First-principles data

DFT-PBEsol predicts that a (100)-oriented surface of intermetallic Co<sub>3</sub>Ni [Pmmn] (d<sub>slab</sub> = 4.0 Å) has an average nearest-neighbour interatomic distance of 2.355 angstrom, a slab thickness between the outermost nuclei of 1.969 angstrom and a min. internuclear distance of 2.342 angstrom.